{"formula": "orthorhombic yttrium manganese aluminum oxide YMnAlO5", "sg": "Pbam", "xc": "r2SCAN+U", "rms vibrational amplitude of yttrium along a single axis at T = 0 K [Å]": 0.033, "rms vibrational amplitude of manganese along a single axis at T = 0 K [Å]": 0.033, "rms vibrational amplitude of aluminum along a single axis at T = 0 K [Å]": 0.042, "rms vibrational amplitude of oxygen along a single axis at T = 0 K [Å]": 0.051}
{"formula": "orthorhombic gallium sulfide Ga2S3", "sg": "Imm2", "xc": "r²SCAN", "Ga a-axis RMS displacement at 298 K [Å]": 0.096, "square root of the b-axis mean-square displacement of Ga at 298 K [Å]": 0.100, "rms vibrational amplitude of gallium in the c direction at 298 K [Å]": 0.102, "S a-axis RMS displacement at 298 K [Å]": 0.108, "square root of the b-axis mean-square displacement of S at 298 K [Å]": 0.102, "rms vibrational amplitude of sulfur in the c direction at 298 K [Å]": 0.098}
{"formula": "monoclinic Sn2Be2AsP3", "sg": "C2", "case": "electrons in the conduction band", "xc": "r2SCAN + spin-orbit coupling", "remark": "The undoped crystal's own electrons and holes change the coefficient by 10 μV/K or more up to 10¹⁸ per cm³ at 900 K, and the second set's often at heavier doping and lower temperature too. Those values hang on the gap, and on giving electrons and holes the same relaxation time. r2SCAN usually makes a gap too narrow. HSE06 gives these bands a gap of 1.44 eV", "thermoelectric power at room temperature and a carrier density of 1e+18 cm⁻³ [uV/K]": -456, "thermoelectric power at room temperature and a carrier density of 1e+19 cm⁻³ [uV/K]": -262, "thermoelectric power at room temperature and a carrier density of 1e+20 cm⁻³ [uV/K]": -97, "thermoelectric power at room temperature and a carrier density of 1e+21 cm⁻³ [uV/K]": -39}
{"formula": "MgMn5O7F", "sg": "R3m", "xc": "r2SCAN+U and HSE06", "highest polar LO phonon frequency [cm-1]": 663}